DFT results

Formula & Symmetry & Case & Theory & Cell efficiency in sunlight [%] & Open-circuit voltage in sunlight [V] & Short-circuit current per watt in sunlight [mA/W] & Fill factor in sunlight [%] \\
\hline
CaIn$_2$P$_2$ & P6$_3$/mmc & light: sun, lifetime: 1, gap: HSE06, bands: semilocal & a photovoltaic cell's simulation (drift-diffusion, with HSE06's gap and AMSET on r2SCAN's bands) & 10.2 & 0.45 & 326 & 69 \\